First-principles data

HSE06+SOC predicts that Cu4Mo5O17 (P-1) (remark: The electrons are so heavy that they may hop rather than move in bands, which the calculation assumes) has a undoped conductivity over relaxation time (third, 900 K) of 0.00013 ×10¹⁸ per Ω m s.
r2SCAN+rVV10 with HSE06 band edges gives tetragonal Si3Ge (110) [diamond structure (100)] grown on rhombohedral BiI3 (0001) (remark: this method missed its lab check) a conduction offset (film less substrate) of 0.55 eV.
r²SCAN gives BaPtSn (C2/m) a field gradient Vzz (Pt) of 33.3 ×10²¹ V/m² and a field gradient's asymmetry (Pt) of 0.52.
r2SCAN+rVV10 shifted to the HSE06 gap predicts that C11H4O3S2 (P21) has a direct absorption at 589 nm of 11 per μm.
r2SCAN+rVV10 predicts that Ba12P5N2 (C2/m) has a formation energy of -0.98 eV/atom.
r2SCAN+rVV10 gives the hexagonal MoN (10-10)/cubic KZnF3 (100) interface an interface dipole of 1.11 eV.
r²SCAN gives SrAu2Zn5 (Immm) a field gradient Vzz (Au) of -13.3 ×10²¹ V/m² and a field gradient's asymmetry (Au) of 0.54.
r2SCAN with HSE06 band edges gives the point defect O_N in SrBe2N2 (I4/mcm) (in the growth that favours it most) (remark: further charges may be stable) a formation energy with Fermi level in mid gap of -0.41 eV.
r2SCAN+SOC gives Ni2RhIr2 (C2/m) an orbital moments (spins along b, Ni) of 0.015 μB, an orbital moments (spins along b, Rh) of 0.012 μB, an orbital moments (spins along [1 0 0.04], Ni) of 0.017 μB and an orbital moments (spins along [1 0 0.04], Rh) of 0.009 μB.
r2SCAN+rVV10 shifted to the HSE06 gap predicts that C24H22I6S6 (P-1) has a refractive index at 589 nm of 1.81.
r²SCAN gives Co3Ir (Cmmm) a field gradient Vzz (Ir) of -9.90 ×10²¹ V/m², a field gradient's asymmetry (Ir) of 0.39, a quadrupole coupling size (Ir) of 195 MHz and a highest NQR line (Ir) of 100 MHz.
DD-RSH-CAM gives the point defect V_N in KC3O4N3 (C2/m) (site 8j at 0.11 0.26 0.79) a transition level above valence band (+1/0) of 0.24 eV, a transition level below conduction band (+1/0) of 2.39 eV, a transition level above valence band (0/-1) of 2.12 eV and a transition level below conduction band (0/-1) of 0.51 eV.
r²SCAN gives Y2MnCo2 (Immm) a mean spins with what they induce (Mn) of 3.5 μB and a mean spins with what they induce (Co) of 0.69 μB.
r2SCAN+rVV10 predicts that the Mössbauer hyperfine parameters of 193Ir in BiIrBr6 (C2) has a quadrupole splitting (Ir) of 0.39 mm/s, a field gradient Vzz (Ir) of 2.17 ×10²¹ V/m² and a field gradient's asymmetry (Ir) of 0.99.
r2SCAN+SOC gives SrIr2O6 (P-31m) a magnetic anisotropy constant of 7.25 MJ/m³ and a magnetic anisotropy energy of 2.9 meV per magnetic atom.
r2SCAN+SOC predicts that Sc2Fe (C2/m) has a magnetic anisotropy constant of 0.095 MJ/m³ and a magnetic anisotropy energy of 0.036 meV per magnetic atom.
r²SCAN predicts that the Mössbauer hyperfine parameters of 193Ir in ScIrSb (Pnma) has a quadrupole splitting (Ir) of 1.58 mm/s, a field gradient Vzz (Ir) of 10.2 ×10²¹ V/m² and a field gradient's asymmetry (Ir) of 0.11.
r²SCAN gives La6PdAu2 (P21/c) a field gradient Vzz (Pd) of 4.54 ×10²¹ V/m², a field gradient's asymmetry (Pd) of 0.99, a quadrupole coupling size (Pd) of 72.4 MHz, a highest NQR line (Pd) of 19.2 MHz, a field gradient Vzz (Au) of 20.2 ×10²¹ V/m² and a field gradient's asymmetry (Au) of 0.90.
r²SCAN gives TaV6Ru5 (Immm) a spin wave stiffness of 1280 meV Å² and an exchange stiffness of 6.2 pJ/m.
r²SCAN predicts that BaAu6Zn12 (R-3m) has a field gradient Vzz (Au) of -8.27 ×10²¹ V/m² and a field gradient's asymmetry (Au) of 0.82.
r²SCAN predicts that ScTiAu4Al2 (P4/mmm) has a field gradient Vzz (Au) of 1.96 ×10²¹ V/m², a field gradient's asymmetry (Au) of 0.88, a quadrupole coupling size (Au) of 25.9 MHz and a highest NQR line (Au) of 14.5 MHz.
HSE gives the point defect C_N in non-crystalline N18.18O45.45Si36.36 (mean over sites) (remark: this method failed its lab check in oxides; a learned potential made the glass; HSE06 spreads holes too much in silica; only 2 of 6 sites gave a value) an effective correlation energy U (charge +1) of 0.36 eV.
HSE gives CsPbFe2Cl8 (P-1) a sizes of the largest moments within atomic spheres (Fe) of 4.06 μB and a sizes of the largest moments within atomic spheres (Cl) of 0.18 μB.
r2SCAN with HSE06 band edges predicts that Se on O's site in Sr2Bi2O2Se3 (C2/m) (remark: further charges may be stable) has a transition level below conduction band (0/-2) of 0.18 eV.